First-principles data

interstitial N inside the layer in free-standing monolayer 2H-MoS2 by r2SCAN+rVV10 (remark: the same atoms are lower as another defect; not checked against measurements) → neutral defect formation energy referenced to N2 gas 3.84 eV